First-principles data

1. freestanding (011)-oriented ZrO₂ thin film 8 cation layers thick, cut from the ferroelectric orthorhombic Pca2_1 phase, polarization along c, NH₃ adsorbed on both sides, 3 per side per 38 Å² surface cell: r²SCAN+rVV10 (remark: not checked against measurements; it may have no barrier to the lower form; some molecules are loosely bound and turn easily; sensitive to the arrangement of H; only metastable; the k-mesh can miss a band edge) ionization energy at the positive polar face 3.73 eV, ionisation potential at the negatively polarised face 4.56 eV, E_vac − E_CBM at the positive polar face 1.11 eV, electron affinity E_vac − E_C on the side with negative bound polarization charge 1.94 eV, calculated band gap E_g (counting any surface states) 2.62 eV